Computed values

Within DFT (r2SCAN), a (0 0 1)-oriented surface of Ti8MgO6 (#10) is found to have a work function of 4.3 eV.
A (0001)-oriented surface of Sn2Te3 (#166) was studied in DFT-PBEsol, where its work function equals 4.9 eV.
A (0001)-oriented surface of GaNiGe (#166) (without spin polarization) was studied in DFT (r2SCAN), where its work function equals 4.9 eV.
Within DFT (r2SCAN), the (001) surface of BaPtAs2 (Cmcm) is found to have a work function of 3.4 eV.
Within vdW-DF3-opt2, a (0 0 1)-oriented surface of TiZrSe4 (#10) is found to have a work function of 5.6 eV.
A (1 1 0)-oriented surface of IrSiTe (#43) was studied in r2SCAN+rVV10, where its work function equals 4.7 eV.
Within DFT-PBEsol, a (1 1 0)-oriented surface of SnTi8O (#20) is found to have a work function of 3.8 eV.
A (1 1 4)-oriented surface of Al2Pt5Hf (#139) was studied in DFT (r2SCAN), where its work function equals 5.0 eV.
Within DFT (r2SCAN), a (0 0 1)-oriented surface of Pt5Ni4 (#12) is found to have a work function of 4.8 eV.
A (1 1 0)-oriented surface of Al2GaTa (#119) was studied in DFT (r2SCAN), where its work function equals 4.0 eV.
A (1 1 0)-oriented surface of RhNiMg2As2 (#115) (without spin polarization) was studied in DFT (r2SCAN), where its work function equals 3.5 eV.
Within DFT (r2SCAN), a (10-10)-oriented surface of Ta2AlN3 (#194) is found to have a work function of 3.8 eV.